Calculated properties

formula & symmetry & case & method & result \\
\hline
Pt3Ru2 & R-3m, rhombohedral & - & PBEsol+DMFT & largest long-lived d-shell local moment in the paramagnetic state 0.109 μ_B; maximum short-time (τ = 0) d-shell moment 1.610 μ_B; quasiparticle mass renormalisation 1.089 \\
PdPtTe2 & P-6m2, hexagonal & SL with (m, n) = (2, 2) & rev-vdW-DF2 & electronic density of states near the Fermi level (within about 0.4 eV) 0.546 states/eV per atom \\
In2O & - & ultrathin sheet, bilayer, 180° twist, In on top of In & r²SCAN+D3(BJ) & work function Φ 4.2 eV \\
Cd2Hg2Mg2S4SeTe & Cm, monoclinic & SL with (m, n) = (1, 1) & DFT-HSE06 & calculated density 5.209 g/cm3; ⟨d_NN⟩ 2.522 Å; unit-cell parameter a 7.339 Å; unit-cell parameter b 12.67 Å; c lattice constant 7.331 Å; β angle of the conventional unit cell 109.3 deg \\